Simulation summary

According to r²SCAN+rVV10, a parallel-plate capacitor of wurtzite-type AlN(0001) with both Pt(111) plates grounded (6 cation planes thick, fcc Pt strained to fit the film, abrupt single-domain model, at the interface that the polarization points toward) (remark: not checked against measurements; an electrode reconstructed) has an interfacial Al–Pt contact density (Al in the film, Pt in the electrode) of 24.0 per nm², a shortest Al(film)–Pt(electrode) distance of 2.53 Å and an average contact length d_avg from aluminum in the film to platinum in the electrode of 2.72 Å.